{"compound": "AlVO4", "space_group": "P-1", "method": "r2SCAN+U", "magnetic moment [μ_B/atom]": 0.00}